BiZnO2F in P21/m | r2SCAN+rVV10 | bulk modulus K: 53 GPa
TaNi4B2 in Cmmm, orthorhombic | DFT (r2SCAN) | bulk modulus K: 268 GPa
ScMgRh5P2 in P4/mmm | DFT (r2SCAN) | bulk modulus K: 181 GPa
Ca3Ag2In9 in Immm, orthorhombic | DFT (r2SCAN) | bulk modulus K: 51 GPa
SrSc2F8 in C2/m, monoclinic | DFT (r2SCAN) | bulk modulus K: 111 GPa
Sr4Nb5O15 in C2/m, monoclinic | DFT (r2SCAN) | bulk modulus K: 196 GPa
La5Y2In4 in P2/m, monoclinic | DFT (r2SCAN) | bulk modulus K: 44 GPa
SrZn2N2 in C2/m, monoclinic | DFT (r2SCAN) | bulk modulus K: 118 GPa